DFT results

crystal; space group; system; theory; remark; result; experimental value
Cr2MnSe4; Fd-3m, cubic; -; r2SCAN0; -; "calculated largest energy gap near the Fermi level 1.767 eV; calculated ε(lowest unoccupied) − ε(highest occupied) 1.767 eV; maximum atom-resolved spin moment 4.501 Bohr magnetons"; -
InAuTe2; Pccm, orthorhombic; freestanding sheet, N = 2 layers; TASK; -; ionization energy 5.70 eV; -
Ga2LiCo3; P4/mmm, tetragonal; -; hybrid DFT (HSE06); -; "density of states N(E) averaged over approximately EF ± 0.4 eV 0.253 states/eV per atom; electron spin polarization in an energy window around EF -21.05 %; maximum atom-resolved spin moment 2.217 Bohr magnetons"; -
Mg4As7P; P1, triclinic; -; DFT (r2SCAN); -; As–neighbour distance averaged over the 2 closest atoms 2.409 angstrom; -
Zn4CdSe4Te(100) surface; I-4m2, tetragonal; film 8.2 angstroms in thickness; PBEsol+D3(BJ); doubtful: it includes the strain energy of another functional's geometry; surface energy σ 0.67 J m-2; -
MnNaRb2O4; P2_1/m, monoclinic; -; BEEF-vdW; doubtful; calculated largest energy gap near the Fermi level 1.496 eV; -
AlIrRuMo5; Pmm2, orthorhombic; -; r2SCAN+SOC; -; density of states N(E) averaged over approximately EF ± 0.4 eV 0.589 states/eV per atom; -
V3Ti5N2; I4/mmm, tetragonal; -; hybrid DFT (HSE06); -; B0 205 GPa; -
Co2Sc7S2(010) surface; Imm2, orthorhombic; film 20.3 angstroms in thickness; r2SCAN+rVV10; -; work function Φ 3.93 eV; -
CsGeSbBr6(11-20) surface; P312, trigonal; film 3.6 angstroms in thickness; DFT (PBEsol); -; conduction band minimum below the vacuum level 3.72 eV; -
Ag4Si; P-421c; (110) surface, 7.7 Å film; PET-OMat-S (machine-learned potential); -; surface energy σ 0.74 J m-2; -
Cu7Ni3(010) surface; C2/m, monoclinic; film 3.5 angstroms in thickness; DFT (r2SCAN); -; "nearest-neighbor distance averaged over all atoms 2.407 angstrom; extent of the slab's atomic coordinates along the surface normal 1.881 angstrom; shortest interatomic distance d_min 2.351 angstrom"; -
Au3Yb(100) surface; Pmmn, orthorhombic; film 9.9 angstroms in thickness; BEEF-vdW; -; work function Φ 4.22 eV; -
matlockite-type BaFI(100) surface; -; film 9.2 angstroms in thickness; hybrid DFT (HSE06); -; conduction band minimum below the vacuum level 1.30 eV; -
Nb3TaS8; Immm, orthorhombic; -; HISS; doubtful: the cells may differ in a second way, such as a distortion that only some of them made, so their differences needn't come from the stated change; calculated bandgap energy 0.00 eV; -
ScCu2Al; Fm-3m; (110) surface, 4.3 Å film; SOGGA; -; work function Φ 3.70 eV; -
PtSn2TaSe8; Pm, monoclinic; -; HISS+SOC; -; density of states N(E) averaged over approximately EF ± 0.4 eV 0.158 states/eV per atom; -
Pt2Ca2Ge; Fdd2, orthorhombic; neutral Pt-site vacancy, cell size N_atoms = 30; r2SCAN+D3(BJ)-ATM; -; density of states N(E) averaged over approximately EF ± 0.4 eV 0.374 states/eV per atom; -
Hf8C2N3; C2/m, monoclinic; -; PET-OMat-S (machine-learned potential); -; min. optical phonon freq. at Γ (imag. as negative) 71.79 cm⁻¹; -
Al4PtSi; P4/mmm, tetragonal; neutral Pt on the Al site, cell size N_atoms = 24; DFT (PBEsol); -; density of states N(E) averaged over approximately EF ± 0.4 eV 0.312 states/eV per atom; -
SnSi2As4; P-42m, tetragonal; neutral As-site vacancy, 28-atom simulation cell, with respect to the elemental phases; DFT (LDA); doubtful: it includes the strain energy of another functional's geometry; E_form 1.66 eV; -
Bi2S2Te; R-3m, rhombohedral; -; r2SCAN+D3(BJ); -; volume per atom 28.8 Å3/atom; -
LaYSbBi; R3m, rhombohedral; Se atom occupying a Sb lattice site, 1 out of 7; N12; doubtful: it includes the strain energy of another functional's geometry; substitution energy -1.55 eV; -
TlHClBr(010) surface; Cm, monoclinic; film 10.0 angstroms in thickness; DFT (PBEsol); -; surface energy σ 0.07 J m-2; -
TiHf5N6; P-6m2, hexagonal; neutral Ti-site vacancy, cell size N_atoms = 48; DFT (PBEsol); -; density of states N(E) averaged over approximately EF ± 0.4 eV 0.261 states/eV per atom; -
Sr2Ni3; Immm; -; DFT (LDA); doubtful: it includes the strain energy of another functional's geometry; formation energy per atom -0.01 eV per atom; -
MgMn2Rh3; P4/mmm; (101) surface, 11.4 Å film; hybrid DFT (HSE06); -; calculated bandgap energy 0.00 eV; -
Cu4Ru2La3; C2/m, monoclinic; -; MACE-MPA-0 (machine-learned potential); -; volume per atom 20.8 Å3/atom; -
copper indium sulfide (CuInS2); Pna2_1, orthorhombic; (010) facet, film 7.7 angstroms in thickness; HISS; -; ionization energy 6.35 eV; CuInS2 (I-42d): ionisation energy 5.05 eV
Zn2AgSr3Ba3; P31m, trigonal; neutral B in an interstitial position, cell size N_atoms = 27; DFT (PBEsol); -; density of states N(E) averaged over approximately EF ± 0.4 eV 1.095 states/eV per atom; -
PbCa2SrTe4; P2/m, monoclinic; neutral H in an interstitial position, cell size N_atoms = 32; DFT (PBEsol); -; "total magnetization of the cell 1 Bohr magnetons; maximum atom-resolved spin moment 0.285 Bohr magnetons"; -
NbTa4Ge3; I4/mcm, tetragonal; -; DFT (PBEsol); -; "single-crystal elastic constant C33 332.9 GPa; single-crystal elastic constant C44 88.01 GPa; Poisson's ratio (Hill) 0.279; polycrystalline longitudinal sound velocity 5.159 km s⁻¹; speed of sound (shear waves, polycrystal) 2.856 km s⁻¹; Debye temperature from elastic constants 374.3 K"; -